At the r2SCAN level, the (011) surface of Y3Ni2Ga9 (space group Immm) shows a r²SCAN adsorption energy E_ads of molecularly adsorbed H2 of -0.23 eV.
According to r2SCAN, (C6H13N2)(H2AsO4)·H2O (space group P-1) has a r2SCAN electronic dielectric constant of 2.51.
According to r2SCAN, Ag24ReP23S24 (space group No. 8) has a density of 4.70 g/cc, a signed distance to the hull of all other phases (positive above) of 92 meV per atom and a cohesive energy (E_coh) of 3.25 eV/atom.
At the r²SCAN+rVV10 level, quaternary Heusler TiFeCoAl shows a shear modulus μ of 152 GPa and an E-modulus of 368 GPa.
At the r²SCAN+rVV10 level, AgZn2InTe4 (space group No. 82) shows a density of 5.85 g/cc, a signed distance to the hull of all other phases (positive above) of 7 meV per atom and a cohesive energy (E_coh) of 2.80 eV/atom.
According to HSE06, CaSmAlO4 (space group No. 107) (remark: 4f levels left out) has a computed minimum direct band gap of 5.38 eV.
At the r2SCAN level, ordered Ba0.5Sr0.5Nb2N4 (space group No. 162) shows a bulk elastic modulus of 88 GPa.
According to the study of adsorption in HSE06+D4 (starting from r²SCAN+rVV10's structures), the (010) surface of Ba2SnTe3 (space group C2/c) has a sulfur adsorption energy E_ads at the HSE06-D4 level of 0.08 eV.
According to r2SCAN, the (001) ordered Mg0.25Hg0.75S surface (space group No. 121) has a surface energy of 0.22 J m⁻².
According to r²SCAN+rVV10, SrNiIn4 (space group Cmcm) has a shear modulus μ of 34 GPa and an E-modulus of 86 GPa.
At the r²SCAN+rVV10 level, LiReO2F4 (space group No. 113) shows a depth of the hole polaron level of 3.04 eV and an energy gain upon hole self-trapping of 1.06 eV.
At the r2SCAN level, CoAl4 (space group Imma) shows an average vacancy-set energy of 1.44 eV.
At the r²SCAN+rVV10 level, AgGe2As3 (space group No. 9) shows a magnetic moment per atom of 0.00 μB per atom.
At the r2SCAN level, Pb2HgO2(SO4) (space group No. 2) shows a ΔE_f of -1.31 eV/atom.
At the r2SCAN level, the (111) Sr2NiGe3 surface (space group No. 69) (spin polarization neglected) shows a workfunction of 3.45 eV.
According to r2SCAN, SrGa2Te4 (space group No. 97) has a density of 5.20 g/cc, a signed distance to the hull of all other phases (positive above) of 12 meV per atom and a cohesive energy (E_coh) of 3.24 eV/atom.